| Compound | System | Method | Remark | r(P···O), attacked P to double-bond O [Å] | d(P–H) between the attacked atom and the attacking atom from the molecule [Å] | Distance d(H–H) between the molecule's attacking atom and the atom being transferred [Å] | Interatomic separation of the double bond's O and the transferred H [Å] |
|---|---|---|---|---|---|---|---|
| phosphosilicate glass with one P to eight Si (modelled as Si32P4O74) | reaction P=O + H2 → P(H)-OH of one molecule with one P=O bond, at one 1.46 Å bond picked for a low transition state, with the attacked P bonded to 4 O, and the double bond's O to 1 P, at the transition state | r²SCAN+rVV10 | the glass is a bond-switching model; other bonds change too; the highest of 2 saddles | 1.58 | 1.82 | 1.85 | 0.97 |